## KFeTe2 (C2/c, #15), Cd_Fe defect, under +3% of biaxial strain in the (010) plane, 1 in 8
MACE-MPA-0 (machine-learned potential) results
substitutional energy: -0.65 eV

## B2 CuPd (Pm-3m), Ag substituting for Cu, 1 in 16
MACE-MPA-0 (machine-learned potential) results
substitutional energy: 0.50 eV

## Pb2SSe (R-3m, #166), Cl_S defect, 1 in 7
WC results
remark: doubtful: it includes the strain energy of another functional's geometry
substitutional energy: -0.19 eV

## TaNbC2 (P-6m2, #187), S_C defect (next to 3 Nb and 2 Ta), 1 in 16
LDA results
remark: doubtful
substitutional energy: 0.79 eV

## indium(I) bromide (Cmcm, #63), Hg_In defect, 1 in 12
PBEsol results
remark: doubtful: it includes the strain energy of another functional's geometry
substitutional energy: 0.53 eV

## Mo3ReS5Se3 (Pm, #6), P_Se defect (site 2 of 3), 1 in 6
PBE+D3(BJ) results
substitutional energy: 0.00 eV

## Hf2S2SeTe (P3m1, #156), Bi_Te defect, 1 in 4
SevenNet-0 (machine-learned potential) results
remark: doubtful: it includes the strain energy of another functional's geometry
substitutional energy: 1.51 eV

## Mo2SeTe3 (P3m1, #156), Bi_Te defect (site 1 of 3), 1 in 12
optB88-vdW results
remark: doubtful: it includes the strain energy of another functional's geometry
substitutional energy: 1.41 eV

## Nb2W2Se5Te3 (P3m1, #156), Sb_Te defect (site 1 of 3), 1 in 9
PBE+D3(BJ) results
substitutional energy: 1.21 eV

## Al2AsSb (R3m, #160), Sn_Sb defect, 1 in 7
PBEsol results
substitutional energy: 1.10 eV

## Ge3Bi2Te6 (Cm, #8), B_Ge defect (site 2 of 3), 1 in 9
PET-MAD-S 1.6 (machine-learned potential) results
remark: doubtful: it includes the strain energy of another functional's geometry
substitutional energy: 1.72 eV

## MgZn5O6 (P3m1, #156), Ag_Zn defect (site 2 of 5), 1 in 15
PBEsol results
substitutional energy: 3.89 eV